Formula; System; Method; Remark; Result
CH2CO(ads) → CHCO(ads) + H(ads) on the Ru(10-15) surface; -; rev-vdW-DF2; -; "d_TS(C-H), breaking bond 1.48 Å; modulus of the imaginary harmonic frequency of the transition structure on a rigid slab 798 cm^-1; net Bader charge of the adsorbate at the transition state -0.96 e; ΔZPE‡ (forward) -0.14 eV"
amorphous Ga2O3; "Ga atom (bonded to 4 O; 3.88 Å from the defect) at an O vacancy (charge 0; the missing O was bonded to 3 Ga; nearest metals Ga at 1.3 Å, Ga at 1.7 Å, Ga at 2.4 Å, Ga at 3.3 Å and Ga at 3.7 Å)"; DFT-r2SCAN; "such values missed their lab check; a learned potential made the glass"; "quadrupole interaction constant C_Q of the ⁷¹Ga nucleus 21.1 MHz; quadrupolar asymmetry parameter η_Q 0.67"